Simulation summary

MgCd3Se3Te (P3m1, #156) was studied in HLE16, where its calculated min. direct gap equals 1.517 eV.